Simulation summary

According to DFT (r2SCAN), changchengite (BiIrS) has a vibrational Helmholtz energy A_vib at 50 K of 34 meV atom⁻¹, a vibrational Helmholtz energy A_vib at 100 K of 30 meV atom⁻¹, a vibrational Helmholtz energy A_vib at 200 K of 13 meV atom⁻¹, a vibrational Helmholtz energy A_vib at 298 K of -16 meV atom⁻¹, a vibrational Helmholtz energy A_vib at 600 K of -145 meV atom⁻¹ and a vibrational Helmholtz energy A_vib at 1000 K of -375 meV atom⁻¹.
According to DFT (r2SCAN), barium carbonate (C2/c) has a vibrational Helmholtz energy A_vib at 50 K of 92 meV atom⁻¹, a vibrational Helmholtz energy A_vib at 100 K of 90 meV atom⁻¹, a vibrational Helmholtz energy A_vib at 200 K of 76 meV atom⁻¹, a vibrational Helmholtz energy A_vib at 298 K of 55 meV atom⁻¹, a vibrational Helmholtz energy A_vib at 600 K of -40 meV atom⁻¹ and a vibrational Helmholtz energy A_vib at 1000 K of -216 meV atom⁻¹.
According to DFT (r2SCAN), N3 W1 Y1 (Cmcm) has a vibrational Helmholtz energy A_vib at 50 K of 73 meV atom⁻¹, a vibrational Helmholtz energy A_vib at 100 K of 71 meV atom⁻¹, a vibrational Helmholtz energy A_vib at 200 K of 62 meV atom⁻¹, a vibrational Helmholtz energy A_vib at 298 K of 46 meV atom⁻¹, a vibrational Helmholtz energy A_vib at 600 K of -39 meV atom⁻¹ and a vibrational Helmholtz energy A_vib at 1000 K of -206 meV atom⁻¹.
At the r2SCAN+U level, beta-chromium oxide hydroxide (Pmn21) shows a vibrational Helmholtz energy A_vib at 50 K of 135 meV atom⁻¹, a vibrational Helmholtz energy A_vib at 100 K of 135 meV atom⁻¹, a vibrational Helmholtz energy A_vib at 200 K of 131 meV atom⁻¹, a vibrational Helmholtz energy A_vib at 298 K of 123 meV atom⁻¹, a vibrational Helmholtz energy A_vib at 600 K of 72 meV atom⁻¹ and a vibrational Helmholtz energy A_vib at 1000 K of -43 meV atom⁻¹.
At the DFT (r2SCAN) level, ThRu4P12 (Im-3) shows a vibrational Helmholtz energy A_vib at 50 K of 54 meV atom⁻¹, a vibrational Helmholtz energy A_vib at 100 K of 53 meV atom⁻¹, a vibrational Helmholtz energy A_vib at 200 K of 44 meV atom⁻¹, a vibrational Helmholtz energy A_vib at 298 K of 27 meV atom⁻¹, a vibrational Helmholtz energy A_vib at 600 K of -66 meV atom⁻¹ and a vibrational Helmholtz energy A_vib at 1000 K of -245 meV atom⁻¹.
At the DFT (r2SCAN) level, Ba1 Be4 Li2 O6 (P4/ncc) shows a vibrational Helmholtz energy A_vib at 50 K of 92 meV atom⁻¹, a vibrational Helmholtz energy A_vib at 100 K of 91 meV atom⁻¹, a vibrational Helmholtz energy A_vib at 200 K of 86 meV atom⁻¹, a vibrational Helmholtz energy A_vib at 298 K of 75 meV atom⁻¹, a vibrational Helmholtz energy A_vib at 600 K of 12 meV atom⁻¹ and a vibrational Helmholtz energy A_vib at 1000 K of -123 meV atom⁻¹.
At the DFT (r2SCAN) level, F7 Sm1 Zr1 (P21) shows a vibrational Helmholtz energy A_vib at 50 K of 47 meV atom⁻¹, a vibrational Helmholtz energy A_vib at 100 K of 44 meV atom⁻¹, a vibrational Helmholtz energy A_vib at 200 K of 30 meV atom⁻¹, a vibrational Helmholtz energy A_vib at 298 K of 6 meV atom⁻¹, a vibrational Helmholtz energy A_vib at 600 K of -106 meV atom⁻¹ and a vibrational Helmholtz energy A_vib at 1000 K of -312 meV atom⁻¹.
According to r2SCAN+rVV10, Ca1 Ga2 Te4 (Cccm) has a vibrational Helmholtz energy A_vib at 50 K of 21 meV atom⁻¹, a vibrational Helmholtz energy A_vib at 100 K of 14 meV atom⁻¹, a vibrational Helmholtz energy A_vib at 200 K of -13 meV atom⁻¹, a vibrational Helmholtz energy A_vib at 298 K of -51 meV atom⁻¹, a vibrational Helmholtz energy A_vib at 600 K of -214 meV atom⁻¹ and a vibrational Helmholtz energy A_vib at 1000 K of -489 meV atom⁻¹.
According to DFT (r2SCAN), strontium pyroborate (P21/c) has a vibrational Helmholtz energy A_vib at 50 K of 92 meV atom⁻¹, a vibrational Helmholtz energy A_vib at 100 K of 90 meV atom⁻¹, a vibrational Helmholtz energy A_vib at 200 K of 80 meV atom⁻¹, a vibrational Helmholtz energy A_vib at 298 K of 64 meV atom⁻¹, a vibrational Helmholtz energy A_vib at 600 K of -18 meV atom⁻¹ and a vibrational Helmholtz energy A_vib at 1000 K of -177 meV atom⁻¹.
According to DFT (r2SCAN), Dy3 Ga1 O6 (Cmc21) has a vibrational Helmholtz energy A_vib at 50 K of 61 meV atom⁻¹, a vibrational Helmholtz energy A_vib at 100 K of 59 meV atom⁻¹, a vibrational Helmholtz energy A_vib at 200 K of 49 meV atom⁻¹, a vibrational Helmholtz energy A_vib at 298 K of 31 meV atom⁻¹, a vibrational Helmholtz energy A_vib at 600 K of -62 meV atom⁻¹ and a vibrational Helmholtz energy A_vib at 1000 K of -241 meV atom⁻¹.
At the r2SCAN+U level, orthorhombic gadolinium manganite shows a vibrational Helmholtz energy A_vib at 50 K of 60 meV atom⁻¹, a vibrational Helmholtz energy A_vib at 100 K of 59 meV atom⁻¹, a vibrational Helmholtz energy A_vib at 200 K of 49 meV atom⁻¹, a vibrational Helmholtz energy A_vib at 298 K of 32 meV atom⁻¹, a vibrational Helmholtz energy A_vib at 600 K of -58 meV atom⁻¹ and a vibrational Helmholtz energy A_vib at 1000 K of -234 meV atom⁻¹.
According to DFT (r2SCAN), Al1 Fe2 Mn1 (I4mm) has a vibrational Helmholtz energy A_vib at 50 K of 40 meV atom⁻¹, a vibrational Helmholtz energy A_vib at 100 K of 38 meV atom⁻¹, a vibrational Helmholtz energy A_vib at 200 K of 25 meV atom⁻¹, a vibrational Helmholtz energy A_vib at 298 K of 1 meV atom⁻¹, a vibrational Helmholtz energy A_vib at 600 K of -112 meV atom⁻¹ and a vibrational Helmholtz energy A_vib at 1000 K of -320 meV atom⁻¹.
According to r2SCAN+rVV10, SrP (P-62m) has a vibrational Helmholtz energy A_vib at 50 K of 32 meV atom⁻¹, a vibrational Helmholtz energy A_vib at 100 K of 28 meV atom⁻¹, a vibrational Helmholtz energy A_vib at 200 K of 10 meV atom⁻¹, a vibrational Helmholtz energy A_vib at 298 K of -20 meV atom⁻¹, a vibrational Helmholtz energy A_vib at 600 K of -152 meV atom⁻¹ and a vibrational Helmholtz energy A_vib at 1000 K of -387 meV atom⁻¹.
At the DFT (r2SCAN) level, TiAs (P63/mmc) shows a vibrational Helmholtz energy A_vib at 50 K of 38 meV atom⁻¹, a vibrational Helmholtz energy A_vib at 100 K of 36 meV atom⁻¹, a vibrational Helmholtz energy A_vib at 200 K of 22 meV atom⁻¹, a vibrational Helmholtz energy A_vib at 298 K of -2 meV atom⁻¹, a vibrational Helmholtz energy A_vib at 600 K of -118 meV atom⁻¹ and a vibrational Helmholtz energy A_vib at 1000 K of -331 meV atom⁻¹.
According to DFT (r2SCAN), Ba3 O26 Si4 Ta6 (P-62m) has a vibrational Helmholtz energy A_vib at 50 K of 75 meV atom⁻¹, a vibrational Helmholtz energy A_vib at 100 K of 74 meV atom⁻¹, a vibrational Helmholtz energy A_vib at 200 K of 64 meV atom⁻¹, a vibrational Helmholtz energy A_vib at 298 K of 47 meV atom⁻¹, a vibrational Helmholtz energy A_vib at 600 K of -39 meV atom⁻¹ and a vibrational Helmholtz energy A_vib at 1000 K of -206 meV atom⁻¹.
At the DFT (r2SCAN) level, Ru2Al3 (I4/mmm) shows a vibrational Helmholtz energy A_vib at 50 K of 48 meV atom⁻¹, a vibrational Helmholtz energy A_vib at 100 K of 47 meV atom⁻¹, a vibrational Helmholtz energy A_vib at 200 K of 37 meV atom⁻¹, a vibrational Helmholtz energy A_vib at 298 K of 18 meV atom⁻¹, a vibrational Helmholtz energy A_vib at 600 K of -82 meV atom⁻¹ and a vibrational Helmholtz energy A_vib at 1000 K of -271 meV atom⁻¹.
According to DFT (r2SCAN), Ba2 O6 Sn1 Zr1 (Fm-3m) has a vibrational Helmholtz energy A_vib at 50 K of 55 meV atom⁻¹, a vibrational Helmholtz energy A_vib at 100 K of 52 meV atom⁻¹, a vibrational Helmholtz energy A_vib at 200 K of 40 meV atom⁻¹, a vibrational Helmholtz energy A_vib at 298 K of 20 meV atom⁻¹, a vibrational Helmholtz energy A_vib at 600 K of -82 meV atom⁻¹ and a vibrational Helmholtz energy A_vib at 1000 K of -273 meV atom⁻¹.
According to DFT (r2SCAN), CaMgNi4 (F-43m) has a vibrational Helmholtz energy A_vib at 50 K of 35 meV atom⁻¹, a vibrational Helmholtz energy A_vib at 100 K of 32 meV atom⁻¹, a vibrational Helmholtz energy A_vib at 200 K of 17 meV atom⁻¹, a vibrational Helmholtz energy A_vib at 298 K of -9 meV atom⁻¹, a vibrational Helmholtz energy A_vib at 600 K of -131 meV atom⁻¹ and a vibrational Helmholtz energy A_vib at 1000 K of -351 meV atom⁻¹.
According to DFT (r2SCAN), monoclinic Ba2BiSbO6 has a vibrational Helmholtz energy A_vib at 50 K of 47 meV atom⁻¹, a vibrational Helmholtz energy A_vib at 100 K of 44 meV atom⁻¹, a vibrational Helmholtz energy A_vib at 200 K of 28 meV atom⁻¹, a vibrational Helmholtz energy A_vib at 298 K of 3 meV atom⁻¹, a vibrational Helmholtz energy A_vib at 600 K of -113 meV atom⁻¹ and a vibrational Helmholtz energy A_vib at 1000 K of -325 meV atom⁻¹.
According to r2SCAN+rVV10, orthorhombic digallium triselenide has a vibrational Helmholtz energy A_vib at 50 K of 29 meV atom⁻¹, a vibrational Helmholtz energy A_vib at 100 K of 24 meV atom⁻¹, a vibrational Helmholtz energy A_vib at 200 K of 3 meV atom⁻¹, a vibrational Helmholtz energy A_vib at 298 K of -29 meV atom⁻¹, a vibrational Helmholtz energy A_vib at 600 K of -171 meV atom⁻¹ and a vibrational Helmholtz energy A_vib at 1000 K of -418 meV atom⁻¹.
At the DFT (r2SCAN) level, Hg1 O2 Zn1 (Pna21) shows a vibrational Helmholtz energy A_vib at 50 K of 49 meV atom⁻¹, a vibrational Helmholtz energy A_vib at 100 K of 44 meV atom⁻¹, a vibrational Helmholtz energy A_vib at 200 K of 26 meV atom⁻¹, a vibrational Helmholtz energy A_vib at 298 K of -2 meV atom⁻¹, a vibrational Helmholtz energy A_vib at 600 K of -124 meV atom⁻¹ and a vibrational Helmholtz energy A_vib at 1000 K of -344 meV atom⁻¹.
According to DFT (r2SCAN), Hg1 Mg1 S2 (Pmc21) has a vibrational Helmholtz energy A_vib at 50 K of 35 meV atom⁻¹, a vibrational Helmholtz energy A_vib at 100 K of 30 meV atom⁻¹, a vibrational Helmholtz energy A_vib at 200 K of 9 meV atom⁻¹, a vibrational Helmholtz energy A_vib at 298 K of -22 meV atom⁻¹, a vibrational Helmholtz energy A_vib at 600 K of -159 meV atom⁻¹ and a vibrational Helmholtz energy A_vib at 1000 K of -399 meV atom⁻¹.
At the r2SCAN+U level, LiNbO3-type manganese metastannate shows a vibrational Helmholtz energy A_vib at 50 K of 63 meV atom⁻¹, a vibrational Helmholtz energy A_vib at 100 K of 61 meV atom⁻¹, a vibrational Helmholtz energy A_vib at 200 K of 53 meV atom⁻¹, a vibrational Helmholtz energy A_vib at 298 K of 36 meV atom⁻¹, a vibrational Helmholtz energy A_vib at 600 K of -51 meV atom⁻¹ and a vibrational Helmholtz energy A_vib at 1000 K of -223 meV atom⁻¹.
According to DFT (r2SCAN), Ge3 Pt1 Sr1 (I4mm) has a vibrational Helmholtz energy A_vib at 50 K of 24 meV atom⁻¹, a vibrational Helmholtz energy A_vib at 100 K of 19 meV atom⁻¹, a vibrational Helmholtz energy A_vib at 200 K of -4 meV atom⁻¹, a vibrational Helmholtz energy A_vib at 298 K of -39 meV atom⁻¹, a vibrational Helmholtz energy A_vib at 600 K of -188 meV atom⁻¹ and a vibrational Helmholtz energy A_vib at 1000 K of -447 meV atom⁻¹.